r2SCAN meta-GGA gives Zn substituting for Pt (next to 4 Ag and 8 Pt) in ZrPt6Ag (P4/mmm) (16.7% Zn) a cell length a of 4.035 Å, a cell length c of 7.758 Å, a mean dopant-site bond length (CN = 12) of 2.804 Å and a ΔV/V (per-atom volumes) of -0.985 %.
DFT-LDA predicts that a substitutional In impurity at the W site (InW) in alpha-tungstic oxide (P4/ncc) (12.5% In doping) has a theoretical max. energy gap near E_F of 0.603 eV and a theoretical occupied-unoccupied gap of 0.000 eV. Experimentally, WO3 (P21/c) has a band gap of 2.6 eV (n-type).